Compound; Space group; Case; Theory; Remark; Result
silicon; -; substitutional platinum impurity paired with sodium in an interstitial position (Pt(Si)–Na(i)), spin state with total moment 1 μB for defect charge +2 and 0 μB for defect charge +1; DFT (r2SCAN); "the spin is unsure; the pair isn't bound at some charges; one charge would lose its carrier to a band; the carrier changes its orbital on the way; such barriers missed their lab check, and real ones can be far lower"; Marcus barrier height for hole trapping at the defect with charge +1 0.10 eV
monoclinic hafnium oxide; P21/c; gold substitutional on hafnium (Au(Hf)), spin state with total moment 1 μB for defect charge -2 and 0 μB for defect charge -3; DFT (r2SCAN); "it has rearranged away from the named sites; the carrier changes its orbital on the way; one vibration describes it poorly; other motions may carry the capture; the host also self-traps holes; such barriers missed their lab check, and real ones can be far lower"; Marcus barrier height for hole trapping at the defect with charge -3 0.17 eV